- ordered Sc1.5In0.5N (#194), substitutional As impurity at the N site (As(N)), substitution level 1/12: HISS (remark: doubtful) density of states within about 0.4 eV of the Fermi energy 0.258 states/eV per atom
- gamma-CuTi-type TiAg, substitutional W impurity at the Ti site (W(Ti)), substitution level 1/16: MS-PBEl density of states within about 0.4 eV of the Fermi energy 0.641 states/eV per atom
- Si6C5Ge (#115), neutral C vacancy (V(C)) (site 3 of 3), simulation box of 48 atoms: OFR2 (remark: doubtful: the cell's symmetry or starting geometry may have kept it from a lower structure) density of states within about 0.4 eV of the Fermi energy 0.163 states/eV per atom
- TiRh3 (#221): AM05 density of states within about 0.4 eV of the Fermi energy 0.901 states/eV per atom
- Ca3Pt2Ge3 (#11): r2SCAN meta-GGA density of states within about 0.4 eV of the Fermi energy 0.465 states/eV per atom
- W2ReO9 (#65), substitutional Ta impurity at the W site (Ta(W)), substitution level 1/4: optB88-vdW density of states within about 0.4 eV of the Fermi energy 0.079 states/eV per atom
- AlPt13Pd2 (#38), dopant pair: middle: r2SCAN+SOC density of states within about 0.4 eV of the Fermi energy 1.149 states/eV per atom
- CaRhGe2 (C2/m), neutral Rh vacancy, 32-atom cell: r2SCAN meta-GGA density of states within about 0.4 eV of the Fermi energy 0.445 states/eV per atom
- MgHfPd2 (#225), substitutional Zr impurity at the Hf site (Zr(Hf)), substitution level 1/8: HISS density of states within about 0.4 eV of the Fermi energy 0.479 states/eV per atom
- Sc8Ni6InSn (#10): HSE06 hybrid DFT density of states within about 0.4 eV of the Fermi energy 0.482 states/eV per atom, highest Gamma-point phonon wavenumber of the calculated cell 262.2 cm^-1
- Nb3Rh (Pm-3n): vdW-DF-cx density of states within about 0.4 eV of the Fermi energy 0.920 states/eV per atom
- MoWB4 (Cm): DFT-LDA density of states within about 0.4 eV of the Fermi energy 0.290 states/eV per atom
- Ca4AuAg2In (#166), substitutional Pt impurity at the Au site (Pt(Au)), substitution level 1/4: r2SCAN+SOC density of states within about 0.4 eV of the Fermi energy 0.540 states/eV per atom
- Lu5Ge3O (#193), neutral Ge vacancy (V(Ge)), simulation box of 36 atoms: r2SCAN meta-GGA density of states within about 0.4 eV of the Fermi energy 0.422 states/eV per atom
- ordered SrAl0.5In0.5 (#8): r2SCAN meta-GGA density of states within about 0.4 eV of the Fermi energy 0.616 states/eV per atom
- Y8CSe3S4 (#166): r2SCAN meta-GGA density of states within about 0.4 eV of the Fermi energy 0.337 states/eV per atom
- Sc6AgTe2 (#189): OFR2 density of states within about 0.4 eV of the Fermi energy 1.058 states/eV per atom
- Sc5AuAl4 (#123), neutral Sc vacancy (V(Sc)) (site 2 of 3), simulation box of 40 atoms: DFT (PBEsol) density of states within about 0.4 eV of the Fermi energy 0.653 states/eV per atom
- Pt2ZnSi (#11): DFT (PBEsol) density of states within about 0.4 eV of the Fermi energy 0.344 states/eV per atom
- La3Al2 (#127), substitutional Ca impurity at the La site (Ca(La)) (6-fold site), substitution level 1/18: r2SCAN meta-GGA density of states within about 0.4 eV of the Fermi energy 1.103 states/eV per atom
- YNiGa (#62), neutral Y vacancy (V(Y)), simulation box of 24 atoms: DFT (PBEsol) density of states within about 0.4 eV of the Fermi energy 0.649 states/eV per atom
- BaMg2Ga6 (#71), substitutional In impurity at the Ga site (In(Ga)) (3-fold site), substitution level 1/24: GAM density of states within about 0.4 eV of the Fermi energy 0.358 states/eV per atom
- Ni3In2Se2 shandite, substitutional Al impurity at the Ni site (Al(Ni)), substitution level 1/12: r2SCAN+rVV10 density of states within about 0.4 eV of the Fermi energy 0.422 states/eV per atom
- C54 titanium disilicide (#70): WC density of states within about 0.4 eV of the Fermi energy 0.376 states/eV per atom
- AgCu2MnSe4 (#121), substitutional S impurity at the Se site (S(Se)), 25% S-doped: DFT (PBEsol) density of states within about 0.4 eV of the Fermi energy 0.485 states/eV per atom, electron spin polarization in an energy window around E_F 50.92 %, net magnetic moment of the simulation cell (spin only) 2.033 μB, maximum local spin moment 2.430 μB
- Sr3RhN3 (#176), substitutional Ga impurity at the Rh site (Ga(Rh)), substitution level 1/4: v2-sregTM density of states within about 0.4 eV of the Fermi energy 0.579 states/eV per atom
- ditantalum silicide (#140), substitutional Ni impurity at the Ta site (Ni(Ta)), substitution level 1/16: HISS density of states within about 0.4 eV of the Fermi energy 0.380 states/eV per atom
- Y2AuCuSi2 (#187): SOGGA density of states within about 0.4 eV of the Fermi energy 0.458 states/eV per atom
- Zr2Ru3In (#123), substitutional Au impurity at the Ru site (Au(Ru)) (next to 6 Ru and 8 Zr), substitution level 1/12: mTASK density of states within about 0.4 eV of the Fermi energy 0.282 states/eV per atom
- IrRhGa8Al2 (I422): DFT (PBEsol) density of states within about 0.4 eV of the Fermi energy 0.364 states/eV per atom, shear modulus (VRH average) 33.15 GPa, Hill Young's modulus E_H 90.16 GPa, highest Gamma-point phonon wavenumber of the calculated cell 427.9 cm^-1, excess enthalpy over a mechanical mixture of I4/mcm IrGa4Al and I4/mcm RhGa4Al -0.412 meV atom⁻¹, Poisson's ratio (Hill) 0.360
- PtSSe (#166): rVV10 density of states within about 0.4 eV of the Fermi energy 0.167 states/eV per atom
- CSi7 (P-4m2), P substituting for Si (site 2 of 4), 1 in 28: r2SCAN meta-GGA density of states within about 0.4 eV of the Fermi energy 0.077 states/eV per atom